Simulation summary

Crystal & Space group & Case & expt. & Functional & Remark & E_vac − E_CBM [eV] \\
\hline
Ag2BaS2(10-11) slab & P-3m1, No. 164 & film 13.5 angstroms in thickness & - & PBE & - & 3.86 \\
O6SnSr2Ti(100) slab & I4/m, No. 87 & film 8.4 angstroms in thickness & - & HSEsol & - & 3.44 \\
half-Heusler LuNiSb(110) slab & F-43m, No. 216 & film 4.4 angstroms in thickness & - & HSE06 & - & 2.97 \\
wurtzite GaP & P63mc & (11-20) surface, 3.9 Å film & GaP (zincblende, F-43m): electron affinity 3.8 eV (298 K) & HSE06@PBE & - & 3.53 \\
CdZnSeTe & R3m & (11-20) surface, 4.3 Å film & - & WC & - & 3.52 \\
rock-salt AgCl & Fm-3m & (001) surface, 11.2 Å film & AgCl (Fm-3m): electron affinity 3 eV & RPBE & - & 4.21 \\
H-BLaO3(010) slab & P2_1/m, No. 11 & film 10.3 angstroms in thickness & - & PBE & - & 2.53 \\
BiSb3Te6 & - & free-standing 2D crystal & - & PBE+D3 & - & 4.28 \\
BN & Fmm2, No. 42 & free-standing 2D crystal, 4-layer & BN (cubic, F-43m): electron affinity -0.3 eV & LDA & - & 2.47 \\
antiferrodistortive O3SrTi(100) slab & - & film 11.0 angstroms in thickness & O3SrTi (Pm-3m): electron affinity 3.9 eV & LDA & - & 4.11 \\
ordered Sc0.5In0.5N(110) slab & P4/mmm, No. 123 & film 9.1 angstroms in thickness & - & PBE & - & 3.64 \\
InLiS2 & - & (11-20) surface slab, slab thickness of about 8 Å, indexed in the ordered cell, S atoms nearest the surface replaced with O & - & HSE06@PBE & - & 3.08 \\
AgBi2BrS3(010) slab & P2_1/m, No. 11 & film 4.0 angstroms in thickness & - & PBEsol & - & 3.99 \\
SSeSn & Pm, No. 6 & free-standing 2D crystal, 2-layer & - & HSE06@PBE & doubtful & 4.89 \\
GaInO3(0001) slab & R-3, No. 148 & film 18.8 angstroms in thickness & - & HSE06@PBE & - & 4.18 \\
ordered In0.6Al0.4P(100) slab & I-4m2, No. 119 & film 6.1 angstroms in thickness & - & r2SCAN & - & 4.83 \\